At the revPBE level, fluorite TbO2 (Fm-3m) (4f electrons in the valence) shows a spin moment of Tb of 6.21 μB. Experiment gives it an ordered moment of 6.25 μB (for Tb).